First-principles data

Co₂Pd₇ (space group P3̄1m) | MACE-MPA-0 (machine-learned potential) | average volume per atom: 14.6 Å³ per atom